At the RPBE//rev-vdW-DF2 level, cyclo[C(C(CH2)2)CHCHC(CH3)CHCH]_ad → cyclo[C(C(CH2)2)CCHC(CH3)CHCH]_ad + H_ad on the (10-15) surface of Ru (remark: not checked against measurements) shows a ΔE_rxn (species adsorbed separately) of 0.23 eV. At the RPBE//rev-vdW-DF2 level, the reaction Mo(OH)* + H* → Mo* + H2O* on Mo(110) (remark: this method puts whole depositions too far uphill) shows a ΔE_rxn (species adsorbed separately) of 0.92 eV. At the r2SCAN+rVV10//rev-vdW-DF2 level, the elementary step *AlH(N(CH3)3) → *AlH + *N(CH3)3 on the (111) surface of iridium (remark: this method puts whole depositions too far uphill; a bond is so stretched that an adsorbate may be little more than its pieces) shows a ΔE_rxn (species adsorbed separately) of 0.55 eV. At the r2SCAN+rVV10 level, the etch step (*Si)2(*SiH)GeH + F2(g) → (*Si)2GeHF + *SiHF (F2 breaking the Ge-Si dimer bond; Ge in place of the reacting Si atom) on Si(100)-(2×1):H with one H on each dimer atom (cell area 1.18 nm²) (remark: not checked against measurements) shows a ΔE from the separated reactants to the product of -7.01 eV and a ΔE_rxn (separated reactants → product, most favourable site found) of -7.17 eV. At the optB88-vdW//rev-vdW-DF2 level, SiH2F(ads) → SiHF(ads) + H(ads) on the Rh(211) surface (remark: not checked against measurements; a bond is so stretched that an adsorbate may be little more than its pieces) shows a ΔE_rxn (species adsorbed separately) of -0.60 eV. According to r2SCAN+rVV10//rev-vdW-DF2, the dissociation step *SiH3SiHSiH3 → *SiH3SiH + *SiH3 on the (110) facet of CoSi2 terminated by both Co and Si (remark: not checked against measurements; an adsorbate has partly split) has a ΔE_rxn (species adsorbed separately) of -0.41 eV. At the rev-vdW-DF2 level, SiCl4(ads) → SiCl3(ads) + Cl(ads) on C54-TiSi2(131) (Si/Ti termination, a < b < c) (remark: not checked against measurements) shows a ΔE_rxn (species adsorbed separately) of -2.53 eV. At the HSE06-D3(BJ)//r2SCAN+rVV10 level, the reaction N-TaCl4* + NH3 → N-TaCl3(NH2)* + HCl (co-reactant's ligand exchange; following N-H* + TaCl5 → N-TaCl4* + HCl; the grafted Ta is bonded to one N of the surface; one surface proton has also moved) on NH2/NH-terminated β-Si3N4(0001) (6.0 NH2 nm⁻², 6.0 NH nm⁻²) (surface supercell of 1.50 nm²) (remark: not checked against measurements; other bonds change too) shows an E(separated products) − E(separated reactants) of 0.96 eV, an energy change from separated reactants to products still adsorbed on the surface of 0.03 eV and an E_des of the gaseous product of 0.93 eV.